DFT results

* Dy1 Li3 Sb2 (P-3m1), point defect Pr_Dy, in the growth that favours it most: r2SCAN with HSE06 band edges formation energy for EF in the middle of the band gap 0.07 eV
* Te1 Zn1 (F-43m), V_Zn-Al_Zn complex: HSE06 binding energy of the complex for Al_Zn[+] + V_Zn[−] ⇌ (Al_Zn–V_Zn)[0] (energy released on pairing) 0.46 eV, binding energy of the complex for Al_Zn[+] + V_Zn[2−] ⇌ (Al_Zn–V_Zn)[−] (energy released on pairing) 0.70 eV
* (100)-oriented NiV₂O₆·4H₂O surface (C2/c), O termination above VH: r2SCAN+U isotropic part of the surface stress tensor (positive for tension) 1.2 N/m
* antiperovskite Mn₄N, isolated In solute atom: r2SCAN (remark: it replaces Mn) dissolution enthalpy under solute-saturated conditions 0.20 eV, volume change ΔV 4.4 Å³ per solute atom, impurity moment μ_imp -0.2 μ_B